Calculated properties

1. RuRh7Pt4 (P-3m1): r2SCAN meta-GGA N(E_F) with SOC 1.34 per eV per atom, cohesion energy calculated with SO coupling 5.30 eV atom⁻¹
2. tetragonal Cu3PtBa2Sb4 (P-4m2, no. 115): r2SCAN meta-GGA N(E_F) with SOC 0.37 per eV per atom
3. cubic SnAuHf6 (Pm-3, no. 200): r2SCAN meta-GGA N(E_F) with SOC 0.52 per eV per atom
4. monoclinic PtRh3La6 (P2_1/m, no. 11): r2SCAN meta-GGA N(E_F) with SOC 0.73 per eV per atom, cohesion energy calculated with SO coupling 5.17 eV atom⁻¹
5. hexagonal Zn2Ir3Y (P6/mmm, no. 191): r2SCAN meta-GGA N(E_F) with SOC 0.80 per eV per atom, cohesion energy calculated with SO coupling 4.83 eV atom⁻¹
6. monoclinic Al3Ta4Ti2C3 (C2/c, no. 15): r2SCAN meta-GGA N(E_F) with SOC 0.32 per eV per atom, cohesion energy calculated with SO coupling 6.78 eV atom⁻¹
7. orthorhombic AgTa3 (Cmmm, no. 65): r2SCAN meta-GGA N(E_F) with SOC 0.77 per eV per atom
8. pyrite-type platinum diantimonide (Pa-3, no. 205): r2SCAN meta-GGA N(E_F) with SOC 0.04 per eV per atom
9. tetragonal In11Te16 (P-4m2, no. 115): r²SCAN+rVV10 N(E_F) with SOC 0.16 per eV per atom
10. tetragonal PtIr3La2Ge4 (P-4m2, no. 115): r2SCAN meta-GGA N(E_F) with SOC 0.49 per eV per atom
11. CaTa2F11 (Ibam): r2SCAN meta-GGA N(E_F) with SOC 0.06 per eV per atom, cohesion energy calculated with SO coupling 5.49 eV atom⁻¹
12. Ag5SbS6 (C2/m): r2SCAN meta-GGA N(E_F) with SOC 0.44 per eV per atom
13. tetragonal GaTa4P (P4/mcc, no. 124): r2SCAN meta-GGA N(E_F) with SOC 0.37 per eV per atom
14. monoclinic Bi3Pd7 (C2/m, no. 12): r2SCAN meta-GGA N(E_F) with SOC 0.52 per eV per atom
15. tetragonal AuPd9Fe2 (P4/mmm, no. 123): r2SCAN meta-GGA N(E_F) with SOC 0.66 per eV per atom
16. tetragonal Au2Pd6Zr (P4_2/mnm, no. 136): r2SCAN meta-GGA N(E_F) with SOC 0.39 per eV per atom
17. Hf2MnCu (Fm-3m): r2SCAN meta-GGA N(E_F) with SOC 0.67 per eV per atom, cohesion energy calculated with SO coupling 4.85 eV atom⁻¹
18. tetragonal RuReTa3 (P4/mmm, no. 123): r2SCAN meta-GGA N(E_F) with SOC 0.56 per eV per atom
19. rhombohedral Au2Eu3 (R-3, no. 148): r2SCAN meta-GGA N(E_F) with SOC 0.83 per eV per atom
20. tetragonal AlInCu2Ni2Hf2 (P-4m2, no. 115): r2SCAN meta-GGA N(E_F) with SOC 0.40 per eV per atom
21. monoclinic Au2Cu5 (C2/m, no. 12): r2SCAN meta-GGA N(E_F) with SOC 0.28 per eV per atom
22. hexagonal CoTa6As2 (P-62m, no. 189): r2SCAN meta-GGA N(E_F) with SOC 0.76 per eV per atom
23. rhombohedral AuIrRu2La6 (R3, no. 146): r2SCAN meta-GGA N(E_F) with SOC 0.49 per eV per atom
24. tetragonal ZnPd3Hf8 (P4/mmm, no. 123): r2SCAN meta-GGA N(E_F) with SOC 0.56 per eV per atom
25. cubic SnAuZr6 (Pm-3, no. 200): r2SCAN meta-GGA N(E_F) with SOC 0.42 per eV per atom
26. Ba12SrAu5 (Immm): r2SCAN meta-GGA N(E_F) with SOC 0.88 per eV per atom
27. hexagonal La2SiTe (P6_3/mmc, no. 194): r²SCAN+rVV10 N(E_F) with SOC 0.07 per eV per atom
28. tetragonal Ir5Co4 (I4/mmm, no. 139): r2SCAN meta-GGA N(E_F) with SOC 1.05 per eV per atom, cohesion energy calculated with SO coupling 5.53 eV atom⁻¹
29. tetragonal Hf2ScSi2 (P4/mbm, no. 127): r2SCAN meta-GGA N(E_F) with SOC 0.70 per eV per atom, cohesion energy calculated with SO coupling 5.85 eV atom⁻¹
30. monoclinic W2Nb5Ta5 (C2/m, no. 12): r2SCAN meta-GGA N(E_F) with SOC 1.08 per eV per atom, cohesion energy calculated with SO coupling 7.08 eV atom⁻¹
31. Ir5In2Sn5 (I4mm): r2SCAN meta-GGA N(E_F) with SOC 0.47 per eV per atom
32. Ba6AsTe2I3 (C2/m): r²SCAN+rVV10 N(E_F) with SOC 0.39 per eV per atom